First-principles data

The initial uptake of RuO4 with no inhibitor on bare Ru(0001) versus hydroxylated monoclinic HfO2(-111), with 2.3 terminal OH and 2.3 bridging OH per nm² (precursor at 10 Pa) was studied in transition-state theory on rev-vdW-DF2//r²SCAN+rVV10 (no better than guessing on published processes) (remark: this method missed its lab check on sticking probabilities; first steps on ideal surfaces, not a film's selectivity; the limits are for a further step that takes 1 s or no time; this approach missed its lab check on selectivity; uptake on Ru(0001) may be too high; uptake on crystalline HfO2 may be too low), where its lower limit of log10 of the uptake rate on Ru(0001) over that on crystalline HfO2 (150 °C) equals 5.1, its lower limit of log10 of the uptake rate on Ru(0001) over that on crystalline HfO2 (250 °C) equals 5.0, its lower limit of log10 of the uptake rate on Ru(0001) over that on crystalline HfO2 (350 °C) equals 5.0, its upper limit of log10 of the uptake rate on Ru(0001) over that on crystalline HfO2 (150 °C) equals 11.0, its upper limit of log10 of the uptake rate on Ru(0001) over that on crystalline HfO2 (250 °C) equals 12.3 and its upper limit of log10 of the uptake rate on Ru(0001) over that on crystalline HfO2 (350 °C) equals 13.2.